SiHI2(ads) → SiI2(ads) + H(ads) on Si-terminated PtSi(011) (axes b < a < c) by RPBE//rev-vdW-DF2 => transition-state energy relative to the adsorbed reactant 0.81 eV
gas-phase reaction RuO4 + SiH(OSiH3)3 → RuO2(OSi(OSiH3)3)(OH), second reactant: a molecular model of a hydride; surface modeled: silica by r2SCAN-D4//ωB97X-D3(BJ) (remark: not checked against measurements) => Δ_rH(298 K) -275.1 kJ mol⁻¹